Calculated properties

Compound & Space group & Case & Theory & Remark & Result & observed \\
\hline
Ge₅SiP₆ & Cm, No. 8 & +2.4% uniaxial deformation along [100] & DFT-LDA & doubtful: the gap is so narrow that the bands may be inverted & hole conductivity effective mass (directional harmonic mean) 0.315 mₑ & - \\
SrMn₂O₄ & C2/c, No. 15 & +1% uniaxial deformation along [100] & GGA-PBE & doubtful & hole conductivity effective mass (directional harmonic mean) 2.335 mₑ & - \\
TaNbO₅ & P2/m, No. 10 & at a pressure of 20 GPa & GGA-PBE & - & hole conductivity effective mass (directional harmonic mean) 2.575 mₑ & - \\
MgO & - & - & r²SCAN & - & hole conductivity effective mass (directional harmonic mean) 0.895 mₑ; temperature of fusion (T_fus) 3095 K & melting point 2800 °C (approximate) \\
Cu₃In₂AlO₆ & P-3m1, No. 164 & - & GGA-PBEsol & doubtful & hole conductivity effective mass (directional harmonic mean) 2.295 mₑ & - \\
Ge8Se3Te5 & Cm & - & DFT-LDA & - & hole conductivity effective mass (directional harmonic mean) 0.300 mₑ & - \\
Al₃GaP₄ & P-43m, No. 215 & - & r2SCAN+D4 & - & hole conductivity effective mass (directional harmonic mean) 0.327 mₑ & - \\
Li3ScAs2Mo2O14 & P-1 & - & GGA-PBE & doubtful & hole conductivity effective mass (directional harmonic mean) 2.678 mₑ & - \\
SnSiO₄ & P2, No. 3 & - & GGA-PBE & doubtful & hole conductivity effective mass (directional harmonic mean) 5.657 mₑ & - \\
molybdomenite (PbSeO₃) & - & -0.5% uniaxial deformation along [100] & rev-vdW-DF2 & - & hole conductivity effective mass (directional harmonic mean) 1.971 mₑ; strain energy 0.112 meV/atom; σ_uniaxial (tensile > 0) -0.325 GPa & - \\
Zn₆S₅Se & P3m1, No. 156 & - & GGA-PBEsol & - & hole conductivity effective mass (directional harmonic mean) 0.403 mₑ & - \\
brookite TiO₂ & Pbca, No. 61 & - & GFN1-xTB (tight binding) & - & hole conductivity effective mass (directional harmonic mean) 2.801 mₑ & TiO2 (anatase, I41/amd): hole mass 0.8 m_e \\
SnSi₄C₅ & R3m, No. 160 & +1.5% equibiaxial strain in (0001) & LAK & - & hole conductivity effective mass (directional harmonic mean) 0.636 mₑ; strain energy 7.793 meV/atom; average in-plane stress (tensile positive) 7.219 GPa & - \\
HfSSe & P3m1 & - & DFT-LDA & - & hole conductivity effective mass (directional harmonic mean) 0.270 mₑ; arithmetic mean of the Voigt and Reuss shear moduli 28.53 GPa; Hill Young's modulus EH 69.14 GPa; elastic constant C11 137.9 GPa; elastic constant C12 27.32 GPa & - \\
lonsdaleite (C) & P6₃/mmc, No. 194 & at a pressure of 2 GPa & DFT-LDA & - & hole conductivity effective mass (directional harmonic mean) 0.463 mₑ & C (diamond, Fd-3m): hole mass 1.1 m_e (single crystal, 1e+16 carriers per cm³, 300 K, type IIb, p-type, optical) \\
Al2PAs & P3m1 & +3.6% shear strain between [1-100] and [0001] & WC & - & hole conductivity effective mass (directional harmonic mean) 0.325 mₑ & - \\
Cu₂ScGaO₄ & P-3m1, No. 164 & - & GGA-PBEsol & doubtful & hole conductivity effective mass (directional harmonic mean) 1.251 mₑ; elastic constant C11 215.7 GPa; elastic constant C12 80.72 GPa; Poisson's ratio (Voigt–Reuss–Hill average) 0.353; vL (polycrystal) 6.401 km s⁻¹ & - \\
Pb₂TiSnO₆ & Pmm2, No. 25 & +1.8% shear deformation between [010] and [001] & LDA+U & doubtful & hole conductivity effective mass (directional harmonic mean) 0.634 mₑ & - \\
In₄TeSeS₂ & - & 2D slab, uniaxial ΔL/L0 = +1% along the in-plane direction orthogonal to a shortest lattice vector & r²SCAN & - & hole conductivity effective mass (directional harmonic mean) 0.288 mₑ; strain energy 0.553 meV/atom; uniaxial stress (tension positive) 0.526 N/m & - \\
perovskite MgGeO₃ & Pnma, No. 62 & -3% uniaxial deformation along [001] & PBE+D3 & - & hole conductivity effective mass (directional harmonic mean) 1.635 mₑ; strain energy 7.229 meV/atom; σ_uniaxial (tensile > 0) -8.058 GPa & - \\
ScAlO₃ & R3, No. 146 & -1% equibiaxial strain in (0001) & GGA-PBEsol & doubtful & hole conductivity effective mass (directional harmonic mean) 3.471 mₑ & - \\
R-Nb2O5 & C2/m & - & GGA-PBE & - & hole conductivity effective mass (directional harmonic mean) 1.948 mₑ & - \\
Pb₂HfTiO₆ & Pmm2, No. 25 & - & PBEsol+U & doubtful & hole conductivity effective mass (directional harmonic mean) 0.513 mₑ & - \\
Al4PAs3 & Cm & - & PBE+D3(BJ) & - & hole conductivity effective mass (directional harmonic mean) 0.269 mₑ; arithmetic mean of the Voigt and Reuss shear moduli 42.08 GPa; Hill Young's modulus EH 106.8 GPa; Poisson's ratio (Voigt–Reuss–Hill average) 0.269; empirical-model Hv 6.354 GPa & - \\
ScGa₂Al₂N₅ & P-1, No. 2 & - & GGA-PBE & - & hole conductivity effective mass (directional harmonic mean) 0.692 mₑ; total energy with respect to the C2/m-ordered phase -1.497 meV/atom & - \\
WMo₃Te₈ & Pmm2, No. 25 & +1.6% equibiaxial strain in (010) & r2SCAN+rVV10 & - & hole conductivity effective mass (directional harmonic mean) 1.194 mₑ & - \\
CsSbNb₂O₇ & P4/mmm, No. 123 & - & GGA-PBEsol & - & hole conductivity effective mass (directional harmonic mean) 0.905 mₑ & - \\
Na₂S & P6₃/mmc, No. 194 & at a pressure of 2 GPa & DFT-LDA & - & hole conductivity effective mass (directional harmonic mean) 0.510 mₑ & - \\
GeSi₄C₅ & I-4m2, No. 119 & - & GGA-PBEsol & doubtful & hole conductivity effective mass (directional harmonic mean) 0.465 mₑ & - \\
SnSi4Ge5 & Cm & - & GGA-PBEsol & doubtful: the gap is so narrow that the bands may be inverted & hole conductivity effective mass (directional harmonic mean) 0.114 mₑ & - \\
1:2 ordered perovskite Ba₃MgNb₂O₉ & - & -1.2% uniaxial deformation along [0001] & GGA-PBEsol & - & hole conductivity effective mass (directional harmonic mean) 1.193 mₑ; strain energy 1.565 meV/atom; σ_uniaxial (tensile > 0) -2.964 GPa & - \\
orthorhombic MgGeN2 & Pna21 & - & TPSS & - & hole conductivity effective mass (directional harmonic mean) 0.537 mₑ & - \\